Formula & Symmetry & Case & Method & Result \\
\hline
zinc-blende GeSi & F-43m & - & r2SCAN & computed Kane energy at the minimum direct band gap 20.40 eV \\
scandium tungsten boride ScWB$_4$ & #10 & (1 0 $\bar{2}$)-oriented surface & r2SCAN & surface energy per unit area 2.68 J/m² \\
Cs$_2$RbTa$_3$O$_{12}$B$_2$ & #38 & - & r2SCAN & atomic volume 13.7 A^3/atom \\
Gd2O2Te & I4/mmm & temperature: 300 & Boltzmann equation in r2SCAN & mean fractional phonon linewidth ⟨Γ/ω⟩ at T = 300 K from r²SCAN 2.1 %; relative coherence contribution to the lattice thermal conductivity at 300 K (BTE, r2SCAN) 2.90 % \\
scandium indium oxide Sc$_3$In$_5$O$_{12}$ & #148 & - & r2SCAN & atomic volume 12.7 A^3/atom \\
HfGeTe$_4$ & #6 & - & HSE06 & computed minimum direct band gap 0.92 eV \\
Al$_4$Ag$_7$Ni$_3$Co$_2$Ge$_2$ & #123 & - & r2SCAN & computed VBM–CBM gap 0.00 eV \\
alpha-AlNaO$_2$ & - & - & r2SCAN & bulk modulus B 150 GPa \\
chalcopyrite CdSiAs$_2$ & - & - & r2SCAN+rVV10 & m$_h$* along the heaviest direction 0.45 m_0; splitting between the top two valence bands at the VBM 0.29 eV; smallest energy separation to the next band among states near the valence band maximum 0.21 eV; absolute VBM offset between spin channels 0.00 eV \\
NbTiCuCaO$_6$ & #146 & - & HSE06 & atomic volume 11.3 A^3/atom \\
gallium selenide Ga$_2$Se$_5$ & #87 & - & r2SCANh, of the electrons alone, at long wavelengths & birefringence 0.563; index of refraction 2.955 \\
hafnium gallium carbide Hf$_2$GaC & #194 & - & r2SCAN & net spin moment 0.00 μ_B/atom \\
potassium indium bismuth antimonide K$_2$In$_2$BiSb & #129 & - & r2SCAN+rVV10 & plasma frequency anisotropy ω$_p$,mid/ω$_p$,max along the principal axes 1; solar-weighted absorptance of a planar surface 57 %; visible light transmittance of a film 10 nm thick 38 %; negative of the ratio of the real to the imaginary part of the permittivity at 1550 nm 3.30; reflectance at 1550 nm 68 %; difference in %R between polarizations (λ = 1550 nm) 69 points \\
CaSiN$_2$ & #122 & (3 0 1)-oriented surface & r2SCAN & surface energy per unit area 1.91 J/m² \\
BeGeB2N4 & I-42m & - & r2SCAN & computed VBM–CBM gap 3.94 eV \\
Bi$_2$AgPdTiNa & #24 & (1 0 0)-oriented surface & r2SCAN & work function Φ 3.73 eV \\